DFT results

| crystal | space group | case | method | remark | result |
|---|---|---|---|---|---|
| PtNiGe2 | P21/m | (010) surface, 3.6 Å film | PBEsol | - | workfunction 4.95 eV |
| CuNiMg2 | Fm-3m, no. 225 | - | optPBE-vdW | without LO-TO splitting | maximum zone-center phonon frequency (no LO-TO splitting) 288 cm-1 |
| SrLiP | P4/nmm, no. 129 | neutral Sr vacancy defect, 24-atom cell, from the pure elements | r2SCAN+D3(BJ)-ATM | - | formation enthalpy 4.31 eV |
| GaPd5P | P4/mmm, no. 123 | Zn on the Ga site, 1 in 4 | PBEsol | - | average DOS within approximately ±0.4 eV of the Fermi level 0.224 states/eV per atom |
| SnPd2BaSb | P21/m, no. 11 | (010)-oriented surface, 9.3 Å film | BEEF-vdW | - | calculated electronic band gap 0.00 eV |
| Ga4GeSb2Te | I-42m, no. 121 | Sn on the Sb site, 1 in 10 | r2SCAN | - | a 6.049 Å; cell length c 12.09 Å; mean distance between the dopant and its 4 nearest neighbours 2.605 Å; relative variation of the volume per atom -0.061 % |
| Pb3O4 (trilead tetraoxide) | Pbam, no. 55 | Fe on the Pb site (site 2 of 2), 1 in 12 | r2SCAN+rVV10 | doubtful: it relaxed to a cell whose proportions differ from the given one's by over 8% | net magnetic moment of the simulation cell (spin only) 4 μB; maximum atom-resolved spin moment 3.411 μB |
| Cu4La2MgSi3 | P-4m2, no. 115 | In on the Mg site, 1 in 4 | HSE06 | - | average DOS within approximately ±0.4 eV of the Fermi level 0.309 states/eV per atom |
| CdAuKS2 | P2/c, no. 13 | (010)-oriented surface, 10.7 Å film | SCAN+rVV10 | - | CBM depth below vacuum 2.66 eV |
| CuPdHf | P4/mmm, no. 123 | - | PBEsol | - | mean atomic volume 15.6 Å³/atom |
| WLa2N4 | Fddd, no. 70 | (010)-oriented surface, 5.3 Å film | HSE06 | - | average distance from each atom to its closest neighbor 1.998 Å; z_max − z_min of the slab's atomic positions 4.623 Å; minimum distance between any two atoms 1.846 Å |
| SnGa2Co2 | P-3m1, no. 164 | (0001)-oriented surface, 14.6 Å film | mBEEF | - | average DOS within approximately ±0.2 eV of the Fermi level 0.741 states/eV per atom |
| In2Te | C2/m, no. 12 | (110)-oriented surface, 8.2 Å film | r2SCAN | - | calculated minimum direct band gap 0.543 eV |
| NaLa2C3O9F | P-6m2 | - | DSH | - | calculated max. energy gap near EF 8.590 eV; calculated HOMO-LUMO gap 8.590 eV |
| Fe6PdPt3Ni4 | P1 | - | HSE03 | doubtful: the cells may be in different spin or electronic states, so their differences needn't come from the stated change | average DOS within approximately ±0.4 eV of the Fermi level 0.402 states/eV per atom; spin polarization near EF -46.86 %; maximum atom-resolved spin moment 3.346 μB |
| TiCeGe | I4/mmm, no. 139 | - | HISS | - | net spin moment 1.02 μ_B/atom |
| RuSeTe | P213, no. 198 | (001)-oriented surface, 6.2 Å film | MS0 | - | IP 5.03 eV |
| Ir4FeLa2Ge3 | P-4m2, no. 115 | neutral Ir on the La site, 30-atom cell | r2SCAN | not the ground state | average outward breathing displacement of the defect's nearest neighbours -0.053 Å; maximum atomic displacement in the host lattice 0.116 Å |
| SnNiCuAg | R-3m, no. 166 | - | PET-OMat-S (machine-learned potential) | - | bulk modulus B0 114 GPa |
| Pt4BaB4 | I4/m, no. 87 | (001)-oriented surface, 5.3 Å film | HSE06 | - | calculated electronic band gap 0.00 eV |
| Pt8Sc4Y3La | I4/mmm, no. 139 | - | PBEsol | doubtful | E_mix (ref. YScPt2 and LaScPt2, both P4/mmm) 6.410 meV/atom |
| Cu2Ir7La3 | C2/m, no. 12 | neutral Cu on the La site (20-fold site), 36-atom cell, from the pure elements | PET-OMat-S (machine-learned potential) | - | formation enthalpy 4.62 eV |
| GaNb4C3 | P63/mmc, no. 194 | P on the C site (site 1 of 2), 4.17% P | r2SCAN | - | average DOS within approximately ±0.4 eV of the Fermi level 0.314 states/eV per atom |
| Sb2STe2 | P2/m, no. 10 | freestanding sheet, 2 layers | HSE06+D3 | - | average distance from each atom to its closest neighbor 2.791 Å; height difference Δz between the highest and lowest atoms 17.76 Å; avg. interlayer spacing 10.19 Å |